- RbKSn2Br6 (R3): r²SCAN+rVV10 average Bader volume per Rb atom 31.0 Å³, average Bader volume per K atom 23.4 Å³, average Bader volume per Sn atom 25.3 Å³, average Bader volume per Br atom 42.2 Å³
- Hf4MnRu3 (P4/mmm): DFT-r2SCAN absorptive part ε2 of the interband dielectric function averaged from 800 to 2500 nm 15
- AgCu2GaTe4 (I-42m): r²SCAN+rVV10 λ_dip (reflectance) 630 nm, reflectance R(λ_dip) 4 %
- MnFe3 (P63/mmc): DFT-r2SCAN V/N 12 Å³ per atom
- VRu3P2 (Pmc21): DFT-r2SCAN V/N 13 Å³ per atom
- BaCaAuBi (F-43m): r²SCAN+rVV10 band gap pressure coefficient -29.2 meV/GPa, calculated dE_g/d ln V 1.18 eV, calculated direct-gap volume deformation potential aV 0.87 eV, hydrostatic bulk modulus 40.3 GPa
- La3NiZn3 (Imm2): DFT-r2SCAN shortest Ni–Zn bond length 2.52 angstrom, NN Zn–Zn separation 2.72 angstrom, shortest La–Ni bond length 2.79 angstrom, shortest La–Zn bond length 3.11 angstrom
- C12H8CoN8 (P-1): DFT-HSE06 calculated electronic band gap 2.8 eV
- YPtGa (Pnma): DFT-r2SCAN average Bader charge of Y 1.76 e, average Bader charge of Pt -1.82 e, average Bader charge of Ga 0.07 e
- YRhCu (Cmcm): DFT-r2SCAN average Bader volume per Y atom 15.1 Å³, average Bader volume per Rh atom 22.7 Å³, average Bader volume per Cu atom 15.6 Å³
- Rb3PrNd2Te6 (C2/m): r²SCAN+rVV10 (remark: 4f levels left out) E_hull 0.0 meV per atom, density 5.14 g/cc, heat of formation with spin-orbit effects included -1.659 eV per atom
- Ca3B2S6 (C2/c): DFT-HSE06 calculated minimum direct band gap 3.20 eV, calculated SOC-corrected band gap 3.18 eV
- AgBiNpS4 (Imma): r²SCAN+rVV10 shifted to the HSE06 gap static refractive index n(0) 2.73, electronic part of the relative permittivity (εel) 7.44, n at 589 nm 3.06, birefringence Δn at long wavelengths 0.060, birefringence Δn at 589 nm 0.134, photon energy at which the direct absorption coefficient reaches 1 μm⁻¹ 2.14 eV
- HfRuZn11 (C2/m): DFT-r2SCAN zz component of the Hf electric-field-gradient tensor in its principal axis system -17.5 ×10²¹ V/m², EFG asymmetry (Hf) 0.25, size of the Hf NMR quadrupolar coupling CQ 1423 MHz, Hf NQR frequency ν_NQR (highest line) 303 MHz, zz component of the Ru electric-field-gradient tensor in its principal axis system 2.95 ×10²¹ V/m², EFG asymmetry (Ru) 0.32
- CuCoMn4S8 (F-43m): DFT-r2SCAN lightness (L*) 64, a* (CIELAB colour) -2, yellowness (b*) -3, C*ab 4
- LaCoPdP2 (P4/nmm): DFT-r2SCAN (remark: metallic, and in good metals electrons carry most of the heat) bulk modulus divided by modulus of rigidity 1.92, speed of sound (longitudinal) 5.73 km/s, S-wave velocity VS 3.18 km/s, mean sound velocity vm 3.54 km/s, characteristic Debye temperature Θ 416 K, κL,min 1.0 W/mK